{"compound": "NaSrBiI2", "space_group": "I4/mmm", "method": "r²SCAN+rVV10", "E_form [eV atom⁻¹]": -1.40}